| compound | system | functional | result |
|---|---|---|---|
| Si | Sn at a substitutional site next to Co at an interstitial site, q = +1, S = 1, near-C2v point group | HSE06 | sum of Co atomic spin populations 1.81 electrons; sum of Si atomic spin populations 0.20 electrons; sum of Sn atomic spin populations -0.01 electrons |
| CH$_{3}$CH(CH$_{3}$)NCHCH$_{3}$* → CH$_{3}$CH(CH$_{3}$)NCCH$_{3}$* + H* on Al/Cu-terminated η2-CuAl(001) (axes b < c < a) | - | rev-vdW-DF2 | d(C–H) at the transition state for the bond being cleaved 1.59 Å; transition-state imaginary-mode wavenumber with immobile slab atoms, sign dropped 702 1/cm; Q$_{ads}$^TS (Bader, net) -1.53 e; ZPE(TS) − ZPE(reactant state) -0.15 eV |